crystal & symmetry & theory & resistivity ρ at 300 K [μΩ-cm] \\
\hline
V8GaC4 & #194 & PBEsol & 35 \\
Ta2NiRh5 & Pbam & r2SCAN & 19 \\
Lu2ReIr3 & #194 & r2SCAN & 43 \\
Ta2CrB2 & #127 & r2SCAN & 35 \\